First-principles data

Calculations on La8Ta6WSiO32 (P1) with r²SCANh yield a calculated direct gap E_g^dir of 4.12 eV.
With hybrid DFT (HSE06), we obtain for NaNb3O8 (Pmmn) a calculated direct gap E_g^dir of 4.39 eV and a mass density of 4.17 g/cm3.